Computed values

| Crystal | Symmetry | System | Functional | Remark | Result |
|---|---|---|---|---|---|
| cubic Ag2Y | Fd-3m, #227 | - | PET-OMat-S (machine-learned potential) | without LO-TO splitting | highest-frequency Γ mode without LO–TO splitting 199 1/cm |
| orthorhombic Sr2ZrHfO6 | Pmm2, #25 | - | PBEsol | - | mass per unit volume 6.427 g/cm3; average nearest-neighbor distance 2.166 angstrom; unit-cell edge length a 4.105 angstrom; lattice parameter b 8.215 angstrom; c lattice constant 4.145 angstrom; average of the 5 shortest interatomic distances from the Hf site 2.044 angstrom |
| V2H | I41/amd | -2% biaxial strain in the (001) plane | PBEsol | - | volume per atom 9.0 A^3/atom |
| tetragonal In3AsSb2 | I-4m2, #119 | - | PBEsol | - | heat of formation -0.11 eV/atom |
| 2H-WTe2 | - | +1.6% equibiaxial strain in (0001) | rev-vdW-DF2 | - | relative change in the (0001) interplanar spacing -0.798 % |
| monoclinic Cu2InAlO4 | C2/m, #12 | +1% [100] uniaxial strain, lateral dimensions fixed | PBEsol | doubtful | hole effective mass (harmonic mean over directions) 3.025 m₀; uniaxial stress (tension positive) 4.128 GPa |
| orthorhombic In4PAs3 | Pmm2, #25 | +1.2% equibiaxial strain in (001) | PBEsol | - | strain-induced change in total energy 1.625 meV atom⁻¹; average in-plane stress (tensile positive) 0.823 GPa |
| rhombohedral Zn2SeTe | R3m, #160 | (0001) biaxial strain, ε∥ = -3%, ε⊥ = 0 | PBE | - | average nearest-neighbor distance 2.489 angstrom; min. Te–1NN distance 2.576 angstrom; distance from Te to its farthest first-shell neighbor 2.635 angstrom |